r2SCAN meta-GGA predicts that CaIrAl3Ga3 [P4mm] (remark: doubtful) has a mixing energy relative to CaIrGa6 and CaIrAl6 in the P4/mmm structure of -30.24 meV atom⁻¹.